Calculated properties

Nb-W-Zn compound Nb6WZn (No. 139), neutral Nb monovacancy (V_Nb) (8-fold site), 32 atoms per supercell
functional: DFT (r2SCAN)
DOS within ~0.4 eV of EF: 0.970 states/eV per atom

Au-Cu compound Au6Cu7 (No. 166)
functional: DFT-PBEsol
DOS within ~0.4 eV of EF: 0.314 states/eV per atom

Ir-Rh-Al compound Ir5RhAl6 (No. 65), neutral N interstitial defect (N_i), 36 atoms per supercell
functional: DFT-PBEsol
DOS within ~0.4 eV of EF: 0.263 states/eV per atom

Pd7SnSb2 (palladium tin antimonide) (No. 139)
functional: SOGGA
DOS within ~0.4 eV of EF: 0.365 states/eV per atom

hafnium lead carbide MAX phase, P substituting for C (P_C), 1/8 substitution
functional: DFT (r2SCAN)
DOS within ~0.4 eV of EF: 0.381 states/eV per atom

Ti5Ni5Ge6 (Pm)
functional: r2SCAN+rVV10
DOS within ~0.4 eV of EF: 0.636 states/eV per atom

CrSnO2 (chromium tin oxide) (No. 194), neutral native Cr interstitial (Cr_i), 32 atoms per supercell
functional: DFT (LDA)
DOS within ~0.4 eV of EF: 0.210 states/eV per atom
spin polarisation in the vicinity of the Fermi level: 12.77 %
total magnetization of the cell: 26.83 μB
highest spin magnetic moment among all atomic sites: 3.179 μB

Hf2ZrC3 (hafnium zirconium carbide) (No. 164), Nb substituting for Zr (Nb_Zr), doped with 12.5% niobium
functional: hybrid DFT (HSE06)
DOS within ~0.4 eV of EF: 0.111 states/eV per atom

Mg-La-Ir-Cu compound Mg4La2IrCu (No. 38), neutral native Ir interstitial (Ir_i), 24 atoms per supercell
functional: DFT (r2SCAN)
DOS within ~0.4 eV of EF: 0.529 states/eV per atom

MoAl5 (C2/c)
functional: rev-vdW-DF2
DOS within ~0.4 eV of EF: 0.268 states/eV per atom

Y4CSb2 (No. 69)
functional: mBEEF
DOS within ~0.4 eV of EF: 0.696 states/eV per atom

HfTaS2Se2 (No. 8), Bi substituting for Se (Bi_Se) (next to 3 Ta), 1/12 substitution
functional: r2SCAN+D3(BJ)
DOS within ~0.4 eV of EF: 0.327 states/eV per atom